DFT results

| crystal | space group | system | observed | functional | remark | calculated widest band gap in the vicinity of the Fermi level [eV] | calculated energy gap between occupied and unoccupied states [eV] |
|---|---|---|---|---|---|---|---|
| cubic double perovskite Sr2AlNbO6 | - | Co_Al defect, 1-in-4 replacement | - | DD-RSH-CAM | - | 5.925 | 5.925 |
| ilmenite MgTiO3 | - | Ir_Mg defect, 1-in-8 replacement | undoped MgTiO3 (geikielite, R-3): band gap 3.7 eV | rSCAN | - | 1.607 | 0.000 |
| YLuO3 | Cm, no. 8 | S_O defect (site 7 of 9), 1-in-18 replacement | - | DFT-HSE06 | - | 4.987 | 4.987 |
| InGa5P6 | P2, no. 3 | Vac_P^× defect (next to 3 Ga and 1 In), 24-atom host supercell | - | DFT-HSE06 | - | 0.324 | 0.000 |
| MgZn2S2Se | P3m1 | neutral Mg vacancy (next to 4 S), 48-atom cell | - | r2SCAN+D3(BJ) | doubtful: the moment doesn't fit the electron count, so bands are partly filled on this k-mesh | 2.426 | 0.000 |
| Ba3W2O9 | R-3c, no. 167 | Zn_W defect, 1-in-4 replacement | - | DFT-PBEsol | - | 2.999 | 0.000 |
| Sr2CaPbS4 | P2/m, no. 10 | Vac_S^× defect (next to 1 Ca, 2 Pb and 3 Sr), 32-atom host supercell | - | SCAN0 | - | 2.457 | 2.457 |
| Sr2CaSbBr3 | P4/mmm, no. 123 | - | - | DFT-r2SCAN | - | 1.829 | 1.829 |